Calculated properties

Calculations on Zn2SnGeO6 (R3, no. 146) (under biaxial strain of -0.75% in the (0001) plane) with PBE yield a calculated VBM–CBM gap of 1.24 eV.
With r²SCAN, we obtain for NbPCl (P-6m2) (at 1.5 GPa) a calculated VBM–CBM gap of 0.00 eV.
In the lab, unstrained Fe3NiN (Pm-3m) shows a saturation moment per atom of 1.44 μB. With revTPSS, we obtain for Fe3NiN (Pm-3m, no. 221) (uniaxial [110] strain of +1.5%) a net magnetic moment μ of 1.62 μ_B/atom.
Measurements on unstrained MnFeAs (tetragonal, P4/nmm) find an ordered moment of 3.6 μB (for Mn, 290 K). Calculations on MnFeAs (P-62m, no. 189) (under biaxial strain of -3% in the (10-10) plane) with PBE yield a maximum local spin moment of 2.986 μ_B, a strain-induced change in total energy of 20.38 meV/atom and a mean in-plane normal stress in the tension-positive convention of -8.582 GPa.
Calculations on GaBAsSb (R3m, no. 160) with LDA yield a mean atomic volume of 19.0 Å³/atom.
Calculations on InAsO4 (Cmcm, no. 63) with LDA yield a hole effective mass m_h* harmonically averaged over directions of 1.610 mₑ.
With HSE06@PBE, we obtain for Cd3ZnSe4 (Cm, no. 8) (under biaxial strain of +2% in the (010) plane) a calculated VBM–CBM gap of 1.36 eV.
With SevenNet-l3i5 (machine-learned potential), we obtain for Sr2NbTiO6 (P4/mmm, no. 123) (remark: without LO-TO splitting) a highest optical phonon frequency at Γ of 596 cm⁻¹.